Computed values

Formula	Symmetry	System	Method	Remark	Result
ordered MoS0.5Se1.5	Cm	at 1.5 GPa	r2SCAN+rVV10	-	longest Se–X distance (X = first-shell neighbor) 2.633 Å; volume change -4.130 %
TiMoSiC3	P3m1	-	LDA (VWN)	-	calculated bandgap 0.0 eV
W2TaHfGe2	P4mm	-	MS-B86bl	-	volume 17 A^3/atom
C3H3N7Se3	P-1	-	LDA	doubtful: it includes the strain energy of another functional's geometry	formation energy 0.1 eV per atom
B19 IrW	-	-	BEEF-vdW	-	calculated bandgap 0.0 eV
SnPb3MgTe5	R-3m	R3m order with 14% unlike pairs	PBEsol	-	effective mass of electrons 0.23 m_0
VZnO3	C2/c	spins ferromagnetic	SOGGA	-	net spin moment 0.2 μB/atom
AgAlIBr3	P1	-	MS2	doubtful	m_h* (harmonic average over directions) 1.790 m_0
In3AuPd5	P63/mcm	at 2.5 GPa	HSE06	-	volume 17 A^3/atom
PtHf2Se3Te3	Cm	+1.6% uniaxial strain along [100]	rev-vdW-DF2	-	E_strain 0.494 meV atom⁻¹; uniaxial stress (tension positive) 0.382 GPa
Cr2MoC	Cmcm	+0.75% uniaxial strain along [100]	PET-OMat-S (machine-learned potential)	-	E_strain 0.486 meV atom⁻¹; uniaxial stress (tension positive) 1.938 GPa
Zn2SSe	P-4m2	-	LDA	doubtful: it includes the strain energy of another functional's geometry	energy relative to the Cm phase -4.56 meV atom⁻¹
WY6O12	R-3	+1% uniaxial strain along [0001]	TASK	-	calculated lowest direct band-gap energy E_dir 4.143 eV
Sc2AsTe	P63/mmc	-	MACE-MPA-0 (machine-learned potential)	-	volume 23 A^3/atom
zircon-type gadolinium vanadate	-	-2.4% uniaxial strain along [001], other dimensions held	r2SCAN	-	net spin moment 1.2 μB/atom
AlCdAsTe	R3m	-	PBEsol	-	lowest zone-centre optic mode frequency (negative when imaginary) 40.03 cm^-1